ZnAl2GeAs4 (I-42m) by HSE06 => calculated direct gap E_g^dir 1.78 eV, calculated SOC-corrected band gap 1.51 eV, mass per unit volume 4.47 g/cc, formation energy ΔE_cp relative to the most competing phases 6 meV atom⁻¹
Li2InGaSi2Te2Se6 (P1) by r2SCAN+rVV10 => ΔE_f -0.7 eV atom⁻¹
delafossite AgAlO2 (R-3m) by r2SCAN+rVV10 => bulk modulus K 179 GPa
Y3C2 (C2/m), (10-1) surface by r2SCAN => work function Φ 2.8 eV
RbZr2Ti4Si10AsTe (Imm2) by r2SCAN => atomic volume 17 A^3/atom
Ag2SiS3 (Cc), (110) surface by r2SCAN+rVV10 => surface energy per unit area 0.5 J/m^2
Zn2GeSiAs4 (I-42m) by r2SCAN+rVV10 => magnetic moment 0.0 μ_B/atom
LaAuO2 (R-3m) by HSE06 => minimum direct CB1–CB2 splitting near the CBM (HSE06, up to 5 eV) 2.34 eV
LiGdHg7Cd7Te8Se8 (P1) by r2SCAN+rVV10 => bulk modulus K 40 GPa
MgSb2O6 (P4_2/mnm) by r2SCAN => G 107 GPa, modulus of elasticity 270 GPa
Tb3Pd3Ga8 intermetallic (Immm), (001) surface plane by r2SCAN => ΔE_ads of undissociated H2 at the r²SCAN level -0.20 eV
Y2Ni2Sn (Immm), (112) surface by r2SCAN (remark: on (112), C next to Y, H to Ni and Y) => r2SCAN activation energy for CH4 dissociation from the gas phase 0.70 eV, activation barrier E_a for CH4(ads) dissociation calculated with the r2SCAN functional 0.92 eV, DFT-r2SCAN transition-state energy for bond cleavage in CH4 0.70 eV